Simulation summary

[DD-r2SCANH with spin-orbit coupling] triclinic calcium mercury zinc fluoride (Ca4Hg3Zn4F18) (space group #2): DD-r²SCANH Eg(min. direct) − Eg(fundamental) = 0.36 eV
[DFT-HSE06] KCaBO3 (space group C2/m): computed VBM–CBM gap = 5.24 eV
[DFT-r2SCAN] cubic cesium indium chloride (CsInCl3) (space group #225): r2SCAN high-frequency relative permittivity = 3.88
[r2SCAN+rVV10] trigonal mercury palladium chloride (HgPdCl6) (space group #163): ρ = 4.69 g/cc, decomposition energy ΔEd (compound minus competing phases) = -7 meV per atom, cohesive energy = 2.27 eV per atom
[DFT-r2SCAN] tetragonal cesium lithium hydride (Cs2LiH3) (space group #123): heat of formation = -0.23 eV per atom
[r2SCAN+rVV10] triclinic KNaSb2S4 (space group #2): highest value of the Brillouin figure n⁷p²/(ρv) = 6461.6 10⁻⁹ m² s/kg, dn_avg/dP = 77.40 10⁻³ per GPa, max. stress optical coefficient (SOC) = 97.9 per TPa, largest longitudinal-mode acousto-optic figure of merit = 339.54 10⁻¹⁵ s³/kg
[DFT-r2SCAN] tetragonal intermetallic Ba2Mg (space group #139): V/N = 50.6 Å^3/atom
[DFT-PBE] hexagonal TaWSe2S2 (space group #187): V/N = 23.0 Å^3/atom
[DFT-r2SCAN] rhombohedral rubidium scandium telluride (RbScTe2) (space group #166) (remark: without LO-TO splitting): maximum zone-center phonon frequency (no LO-TO splitting) = 235 cm-1
[DFT-r2SCAN] hexagonal protactinium rhodium phosphide (PaRhP) (space group #194): heat of formation = -1.25 eV per atom
[DFT-HSE06] orthorhombic NaLi2BrCl2 (space group #36): computed minimum vertical gap between the valence and conduction bands = 6.21 eV
[DFT-r2SCAN] ScNiGa5 (space group P4/mmm): V/N = 15.9 Å^3/atom